Calculated properties

Calculations on YPuBr6 (space group C2) with r2SCAN+rVV10 yield an average QTAIM atomic volume of Y of 14.7 Å³, an average QTAIM atomic volume of Pu of 21.2 Å³ and an average QTAIM atomic volume of Br of 40.5 Å³. With r²SCAN, we obtain for PtCa2Ge3 (space group No. 191) an average QTAIM atomic volume of Ca of 14.0 Å³, an average QTAIM atomic volume of Pt of 29.4 Å³ and an average QTAIM atomic volume of Ge of 24.5 Å³. With r²SCAN, we obtain for Nb2Ti3C4 (space group No. 12) an average QTAIM atomic volume of Ti of 8.6 Å³, an average QTAIM atomic volume of Nb of 14.8 Å³ and an average QTAIM atomic volume of C of 12.4 Å³. Calculations on Ga4AgMg3 (space group No. 71) with r²SCAN yield an average QTAIM atomic volume of Mg of 7.0 Å³, an average QTAIM atomic volume of Ag of 23.1 Å³ and an average QTAIM atomic volume of Ga of 26.6 Å³.